gas-phase ligand exchange MgCp2 + AlH3 → MgHCp + AlH2Cp by ωB97X-D3(BJ) => interatomic distance R(Mg-H) of the newly created bond in the first product 1.70 Å, Mayer bond order of the first product's new magnesium–hydrogen bond 0.97, net atomic charge of Mg in the first product by Hirshfeld partitioning 0.46 e, length of the newly formed Al–C bond in the second product 2.23 Å, Mayer's bond order for the new aluminum-carbon bond in the second-listed product 1.88, Hirshfeld charge at the Al center of the second product 0.40 e